Computed values

compound; space group; functional; remark; alloy formation enthalpy from the Cmc21 parent compounds MgHg2S3 and MgHg2Se3 [meV atom⁻¹]
triclinic Mg2Hg4Se3S3; P1; ωB97X; doubtful: it includes the strain energy of another functional's geometry; -5.682